## TmOI (No. 129), Eu-for-Tm substitution (Eu(Tm)), in the growth that favours it most
r²SCAN+rVV10 with HSE06 band edges results
defect formation enthalpy with the Fermi energy at midgap: 0.61 eV

## SrAuScTe3 (No. 11), electrons as charge carriers
r²SCAN + SOC results
remark: The undoped crystal's own electrons and holes change the coefficient by 10 μV/K or more up to 10¹⁸ per cm³ at 300 K, up to 10¹⁹ at 600 K and up to 10¹⁹ at 900 K, and the second set's often at heavier doping and lower temperature too. Those values, of which some even have their sign reversed, hang on the gap, and on giving electrons and holes the same relaxation time. r2SCAN usually makes a gap too narrow. HSE06 gives these bands a gap of 0.57 eV
Seebeck coefficient (1e+18 cm⁻³ doping, 900 K): 5 μV/K

## NiRhIr2 (No. 25)
r²SCAN + SOC results
mL(Ni) with spins along the c direction: 0.028 Bohr magnetons
μ_orb of Ni (spins ∥ b): 0.025 Bohr magnetons

## LaAuSb2 (P4/nmm), electrons
r²SCAN + SOC results
remark: The undoped crystal's own electrons and holes change the coefficient by 10 μV/K or more up to 10²¹ per cm³ at 300 K, up to 10²¹ at 600 K and up to 10²¹ at 900 K, and the second set's often at heavier doping and lower temperature too. Those values hang on the overlap, and on giving electrons and holes the same relaxation time. r2SCAN can close a real gap. HSE06 gives these bands no gap
Seebeck coefficient (1e+18 cm⁻³ doping, 300 K): -12 μV/K
Seebeck coefficient (1e+19 cm⁻³ doping, 300 K): -12 μV/K
Seebeck coefficient (1e+20 cm⁻³ doping, 300 K): -11 μV/K
Seebeck coefficient (1e+21 cm⁻³ doping, 300 K): -1 μV/K

## monolayer Bi2Se3 on Ru(0001)
r²SCAN+rVV10 with HSE06 band edges results
remark: this method failed a lab check: a barrier's change between two contacts, against spectra
electron barrier height: -0.95 eV

## Y2CoNi3As4 (No. 115)
r²SCAN + SOC results
MAE per unit volume: 0.094 MJ/m³
MCA energy: 0.093 meV per magnetic atom

## Li2Mg2IrAuIn2 (P-4m2), 193Ir Mössbauer spectrum
r²SCAN results
ΔEQ(Ir): -0.08 mm/s
electric field gradient Vzz at Ir: -0.53 ×10²¹ V/m²
EFG asymmetry parameter η at the Ir site: 0.00

## Co4Ni15Ge (P4/mmm)
r²SCAN results
average Bader charge of Co: 0.24 e
average Bader charge of Ni: -0.08 e
average Bader charge of Ge: 0.17 e

## La2YInO6 (No. 14), electrons as charge carriers
HSE06 + SOC results
peak relaxation-time-normalized power factor at room temperature: 3.2 ×10¹⁰ W/(m K² s)

## ZnSiO3 (No. 72), hole carriers
HSE06 + SOC results
remark: The holes are so heavy that they may hop rather than move in bands, which the calculation assumes
peak relaxation-time-normalized power factor at room temperature: 13 ×10¹⁰ W/(m K² s)
peak relaxation-time-normalized power factor at 600 K: 15 ×10¹⁰ W/(m K² s)
peak relaxation-time-normalized power factor at 900 K: 17 ×10¹⁰ W/(m K² s)

## FeMoO4Cl (No. 129)
r²SCAN + SOC results
mL(Fe) with spins along the c direction: 0.009 Bohr magnetons
Fe orbital moment for magnetization along [110]: 0.019 Bohr magnetons
Cl orbital moment for magnetization along [110]: 0.006 Bohr magnetons

## YAu2Zn4 (No. 65)
r²SCAN results
electric field gradient Vzz at Au: -16.3 ×10²¹ V/m²
EFG asymmetry parameter η at the Au site: 0.14
Au NQCC (absolute value): 216 MHz
highest Au NQR frequency: 108 MHz

## Ag2Al2SeS3 (No. 5), neutral Al vacancy (V(Al)), Al-rich
r²SCAN results
defect formation energy (no ionic relaxation): 6.31 eV

## Cu2ZnSiTe3S (No. 8), H at an interstitial site (H(i))
HSE results
trap level Et − Ev (+/−): 0.29 eV
trap depth Ec − Et (+/−): 0.82 eV

## Rb4CaCe3S8 (R-3m)
r²SCAN+rVV10 results
average Bader charge of Rb: 0.80 e
average Bader charge of Ca: 1.53 e
average Bader charge of Ce: 1.95 e
average Bader charge of S: -1.32 e

## zircon-type LuVO4 (I41/amd), Mo on V's site, in the growth that favours it most
r²SCAN with HSE06 band edges results
remark: further charges may be stable
energy of formation for net charge +1 with the electron chemical potential at the VBM: -3.08 eV
energy of formation for net charge 0 with the electron chemical potential at the VBM: 0.51 eV

## Na2PtIr2Se6 (No. 12)
r²SCAN results
electric field gradient Vzz at Ir: 10.3 ×10²¹ V/m²
EFG asymmetry parameter η at the Ir site: 0.24

## Sc6MnGa2 (No. 189)
r²SCAN + SOC results
MAE per unit volume: 0.021 MJ/m³
MCA energy: 0.025 meV per magnetic atom

## CuHgSeCl (No. 55)
r²SCAN results
electric field gradient Vzz at Hg: -53.4 ×10²¹ V/m²
EFG asymmetry parameter η at the Hg site: 0.07

## Ac2IrTe (R-3m), 193Ir Mössbauer spectrum
r²SCAN+rVV10 results
ΔEQ(Ir): -1.45 mm/s
electric field gradient Vzz at Ir: -9.37 ×10²¹ V/m²
EFG asymmetry parameter η at the Ir site: 0.00

## full-Heusler Fe2NbAl (No. 225), hole carriers
HSE06 + SOC results
Seebeck coefficient (1e+18 cm⁻³ doping, 600 K): 549 μV/K
Seebeck coefficient (1e+19 cm⁻³ doping, 600 K): 354 μV/K
Seebeck coefficient (1e+20 cm⁻³ doping, 600 K): 183 μV/K
Seebeck coefficient (1e+21 cm⁻³ doping, 600 K): 82 μV/K

## Ni5Pt2Sb (No. 69)
r²SCAN results
Curie temperature TC: 205 K
mean-field estimate of the ordering temperature: 266 K
Curie-Weiss temperature θCW: 260 K
magnon stiffness: 435 meV Å²
exchange constant A: 4.8 pJ/m

## La6AuN (No. 148)
r²SCAN results
electric field gradient Vzz at Au: 11.2 ×10²¹ V/m²
EFG asymmetry parameter η at the Au site: 0.00

## In0.625Al0.375As0.4375P0.5625/In0.3125Al0.6875As0.3125P0.6875 on GaAs(110)
HSE06 + SOC results
band offset CBM(In0.3125Al0.6875As0.3125P0.6875) − CBM(In0.625Al0.375As0.4375P0.5625): 0.029 eV